Formula & Symmetry & System & Functional & Remark & DOS within ~0.2 eV of EF [states/eV per atom] \\
\hline
intermetallic MgSc2Pd3 & No. 123 & under uniaxial strain of +2.4% in the [110] direction & HSE06 & doubtful & 0.423 \\